Calculated properties

Ti₃VCN (Imm2) was studied in DFT-r2SCAN, where its formation energy per atom equals -1.03 eV/atom. Within DFT-PBEsol, ZrWSn₂Se₆S₂ (C2/m) is found to have a bulk modulus of 31 GPa. Within DFT-r2SCAN, TiMoCAs (P6̄m2) (fixed TiNbCAs cell) is found to have a phonon-induced electrical resistivity parallel to the basal plane at room temperature of 88.43 μΩ cm, a c-axis resistivity due to electron-phonon scattering at room temperature of 68.28 μΩ cm, an electron-phonon coupling constant λ of 0.873 and an electron mean free path at room temperature of 2.360 nm. SrNiAuZn (R3m) (fixed SrNiCuZn cell) was studied in DFT-r2SCAN, where its mean nearest-neighbor separation equals 2.614 angstrom and its avg. NN distance at the Au site (6 neighbors) equals 2.582 angstrom. Within SevenNet-0 (machine-learned potential), ZnSe (P4₂/mnm) is found to have a formation energy per atom of -0.68 eV/atom. Experimentally, ZnSe (F-43m) has a formation enthalpy of -38 kcal/mol, or -0.824 eV/atom (298 K). MnRuPdAl (F4̄3m) (fixed MnRuNiAl cell) was studied in DFT-PBEsol, where its calculated band gap Eg equals 0.00 eV. Sc₂Te₂Se (Cc) (shear strain of +1.5% between the [010] and [001] directions) was studied in evGW0@r2SCAN, where its calculated direct gap Eg,dir equals 1.874 eV. Within SOGGA, GeSi₁₀C (P3m1) (remark: without LO-TO splitting) is found to have a highest optical phonon frequency at Γ of 720 1/cm. Within DFT-r2SCAN, HfV2MoO6 (R3) (remark: doubtful; without LO-TO splitting) is found to have a highest optical phonon frequency at Γ of 676 1/cm. Within rev-vdW-DF2, MgCoGe (P4/nmm) (under biaxial strain of +1.5% in the (001) plane, other dimensions fixed) is found to have a calculated band gap Eg of 0.00 eV. ordered Cd₀.₈Hg₀.₂S₀.₈Se₀.₂ (R3m) was studied in DFT-PBEsol, where its atomic volume equals 25.5 A^3/atom. Sc₂C₃N₆ (R3̄c) was studied in DFT-HSE06 (remark: without LO-TO splitting), where its highest optical phonon frequency at Γ equals 2319 1/cm.